At the PET-OMat-S (machine-learned potential) level, a (100) slab of CeIr2P2 (space group No. 129) (6.2 Å slab) shows a surface energy of 1.2 J/m².

At the r²SCAN level, the (010) surface of Si4C3Ge (space group Cm) (6.4 Å film) (remark: doubtful: it includes the strain energy of another functional's geometry) shows a surface energy of 1.1 J/m².

According to r²SCAN, the (11-20) surface of ferroelectric LiTaO3 (space group R3c) (10.3 Å film) has a surface energy of 1.4 J/m².

According to GGA-PBEsol, a (010) slab of WMn (space group No. 65) (10.7 Å slab) has a surface energy of 3.2 J/m².

At the rigid-ion Morse (force field) level, the (100) surface of ZrTiO4 (space group I-4m2) (3.9 Å film) shows a surface energy of 1.7 J/m².

According to GGA-PBEsol, a (010) slab of HfSnO4 (space group No. 65) (13.6 Å slab) has a surface energy of 1.2 J/m².

At the r²SCAN level, the (110) surface of zinc-blende AlAs (space group F-43m) (6.0 Å film) (remark: doubtful: it includes the strain energy of another functional's geometry) shows a surface energy of 0.9 J/m².

At the GGA-PBEsol level, a (10-10) slab of Na3As-type trisodium antimonide (9.2 Å slab) shows a surface energy of 0.7 J/m².

At the PET-MAD-S 1.6 (machine-learned potential) level, a (010) slab of NbWO4 (space group No. 65) (3.5 Å slab) shows a surface energy of 1.6 J/m².

At the GGA-PBE level, a (010) slab of marcasite-type chromium diantimonide (13.8 Å slab) (remark: not the ground state) shows a surface energy of 0.8 J/m².

According to GGA-PBEsol, a (11-20) slab of Ga3PAsSb (space group No. 156) (6.1 Å slab) has a surface energy of 0.6 J/m².

According to rSCAN, a (0001) slab of indium sulphide (space group No. 167) (5.9 Å slab) (remark: doubtful: it includes the strain energy of another functional's geometry) has a surface energy of 0.3 J/m².

At the GGA-PBEsol level, a (100) slab of RuNiSi2 (space group No. 31) (6.0 Å slab) shows a surface energy of 2.3 J/m².

At the GGA-PBEsol level, a (11-20) slab of NaSnN (space group No. 186) (6.6 Å slab) shows a surface energy of 0.9 J/m².

According to LDA, the (001) surface of NiB (space group Cmcm) (8.9 Å film) (remark: doubtful: it includes the strain energy of another functional's geometry) has a surface energy of 3.0 J/m².

According to GGA-PBE, the (0001) surface of α-quartz SiO2 (space group P3121) (7.4 Å film) has a surface energy of 2.2 J/m². Experimentally, SiO2 (quartz, P3121) has a mean surface energy of 0.78 J/m² (powder).

According to rev-vdW-DF2, a (001) slab of Ta2NbSi6 (space group No. 21) (13.2 Å slab) (remark: doubtful: it includes the strain energy of another functional's geometry) has a surface energy of 2.7 J/m².

At the GGA-PBE level, a (100) slab of Ni2PI (space group No. 31) (3.5 Å slab) shows a surface energy of 0.2 J/m².

According to GGA-PBEsol, the (100) surface of GeSc2Te4 (space group I-4m2) (5.9 Å film) (remark: doubtful: it includes the strain energy of another functional's geometry) has a surface energy of 0.3 J/m².

At the MACE-MPA-0 (machine-learned potential) level, a (11-20) slab of In2GaAlSb4 (space group No. 156) (11.2 Å slab) shows a surface energy of 0.4 J/m².

At the TPSS level, the (100) surface of ZnCl2 (space group Pna21) (6.4 Å film) (remark: doubtful: it includes the strain energy of another functional's geometry) shows a surface energy of 0.1 J/m².

At the MEAM (force field) level, the (110) surface of CoNiAl2 (space group P4/mmm) (4.0 Å film) shows a surface energy of 1.3 J/m².

According to MACE-MPA-0 (machine-learned potential), a (11-20) slab of hexagonal cadmium(II) telluride (4.6 Å slab) has a surface energy of 0.1 J/m².

At the MACE-MPA-0 (machine-learned potential) level, a (10-10) slab of RuNi (space group No. 166) (4.5 Å slab) shows a surface energy of 2.2 J/m².